Simulation summary

- triclinic strontium calcium bismuth telluride Sr₃Ca₁₅Bi₂Te₁₆ [P1, no. 1], far pair: PET-OMat-S (machine-learned potential) E(pair) − E(isolated defects) 0.448 eV